First-principles data

tetragonal ordered Ba0.5Ca0.5ZrO3 [#107] by DFT-HSE06 -> magnetic moment 0.0 μB/atom
SrN2 [I4/mmm] by r2SCAN+rVV10 -> magnetic moment 0.0 μB/atom
Heusler Rh2MnGe [Fm-3m] by DFT-r2SCAN -> magnetic moment 1.3 μB/atom [lab value: saturation moment per atom = 1.07 μB (L2_1)]
orthorhombic HfVO4 [#65] by DFT-r2SCAN -> magnetic moment 0.0 μB/atom
orthorhombic CuAuS [#57] by DFT-r2SCAN -> magnetic moment 0.0 μB/atom
tetragonal BeGeAs2 [#122] by r2SCAN+rVV10 -> magnetic moment 0.0 μB/atom
LiIrF6 [R-3] by DFT-r2SCAN -> magnetic moment 0.0 μB/atom
monoclinic ordered CuInSe0.5S1.5 [#5] by DFT-HSE06 -> magnetic moment 0.0 μB/atom
Mg3MnRh4 [Pmmm] by DFT-r2SCAN -> magnetic moment 0.0 μB/atom
MgHfO3 [R3c] by PBE0 -> magnetic moment 0.0 μB/atom
tetragonal Y2Ti2O5S2 [#139] by DFT-r2SCAN -> magnetic moment 0.0 μB/atom
orthorhombic Ca5Si2O8(SO4) [#62] by DFT-r2SCAN -> magnetic moment 0.0 μB/atom
tetragonal CaTi4O9 [#85] by DFT-r2SCAN -> magnetic moment 0.0 μB/atom
rhombohedral Ba2N [#166] by r2SCAN+rVV10 -> magnetic moment 0.0 μB/atom
orthorhombic La3SbO7 [#63] by DFT-r2SCAN -> magnetic moment 0.0 μB/atom
tetragonal KAg2AsO4 [#121] by HSEsol -> magnetic moment 0.0 μB/atom